[r2SCAN+rVV10] clean (0001) surface of ruthenium, tricarbonyl(trimethylenemethane)ruthenium adsorbed on a full inhibitor layer of (dimethylamino)trimethylsilane (bound by SiMe3(NMe2) → SiC5H14N* + ½ H2; 1.9 per nm²), 1.57 nm² supercell (remark: it binds more strongly between the inhibitors): nearest-neighbour distance from the molecule's O to inhibitor H = 2.40 angstrom, precursor Ru height relative to the top of the undisturbed layer (highest heavy atom) = 2.3 angstrom